formula, symmetry, system, method, remark, result, observed
Rb3BAs2, C2/c, -, DD-RSH-CAM+SOC, "doubtful: differences from other cells or methods may come from unequal k-meshes, smearings or other settings", calculated widest gap near the Fermi level 2.610 eV; calculated gap between filled and empty levels 2.610 eV, -
ScAgSe2, #160, "S atom occupying a Se lattice site (6-fold site), 1 of 14 replaced", DD-RSH-CAM, -, calculated widest gap near the Fermi level 2.079 eV; calculated gap between filled and empty levels 2.079 eV, -
InNH5OF4, #2, -, PBEsol+D3(BJ), -, calculated widest gap near the Fermi level 4.936 eV; calculated gap between filled and empty levels 4.936 eV, -
Sr2OsO6, P-3, "neutral Sr vacancy, 27-atom cell", B1WC, -, calculated widest gap near the Fermi level 2.069 eV; calculated gap between filled and empty levels 2.069 eV, -
B5N2PAs2, Cm, -, hybrid DFT (HSE06), -, calculated widest gap near the Fermi level 1.397 eV; calculated gap between filled and empty levels 1.397 eV, -
Na2SrSnI6, R3, "Cs substituting for Na (site 2 of 2), 1 in 6", HISS, -, calculated widest gap near the Fermi level 3.848 eV; calculated gap between filled and empty levels 3.848 eV, -
Ag2ZnSiS4, #7, -, M06-2X, -, calculated widest gap near the Fermi level 5.571 eV; calculated gap between filled and empty levels 5.571 eV, "band gap 3.28 eV (monoclinic, direct)"
CsPS3, #71, "neutral missing S atom (4-fold site), 40 atoms per supercell", hybrid DFT (HSE06), -, calculated widest gap near the Fermi level 3.075 eV; calculated gap between filled and empty levels 3.075 eV, -
beta-sodium azide, -, "neutral native Na interstitial, 32 atoms per supercell", HISS, -, calculated widest gap near the Fermi level 3.712 eV; calculated gap between filled and empty levels 0.535 eV; net spin moment of the cell 1 μB; largest spin moment on one atom 0.078 μB, -
hexagonal InGaO3, #194, -, HISS, -, calculated widest gap near the Fermi level 4.567 eV; calculated gap between filled and empty levels 4.567 eV, "InGaO3 (β-Ga2O3 type, C2/m): band gap 3.3 eV (approximate)"
ScIn3Al4N8, C2, "O substituting for N (site 1 of 4), 1 in 16", hybrid DFT (HSE06), -, calculated widest gap near the Fermi level 2.453 eV; calculated gap between filled and empty levels 0.000 eV, -
GeBi2Te4, R-3m, "Ca substituting for Bi, 1 in 8", hybrid DFT (HSE06), -, calculated widest gap near the Fermi level 1.107 eV; calculated gap between filled and empty levels 0.000 eV, undoped GeBi2Te4 (R-3m): band gap 0.2 eV (0 K)
lead germanate, #143, -, hybrid DFT (HSE06), -, calculated widest gap near the Fermi level 3.549 eV; calculated gap between filled and empty levels 3.549 eV, "band gap 3.2 eV (single crystal, approximate)"
Ga6AlAs7, R3, "neutral Ga-on-As antisite (site 3 of 3), 42-atom cell", hybrid DFT (HSE06), -, calculated widest gap near the Fermi level 1.086 eV; calculated gap between filled and empty levels 0.000 eV, -
Li2CdSiO4, #31, -, N12-SX, -, calculated widest gap near the Fermi level 4.671 eV; calculated gap between filled and empty levels 4.671 eV, -
α-SrSiO3, C2/c, "Ba substituting for Sr (site 1 of 2), 1 in 6", GW (G0W0@r2SCAN), -, calculated widest gap near the Fermi level 7.180 eV; calculated gap between filled and empty levels 7.180 eV, -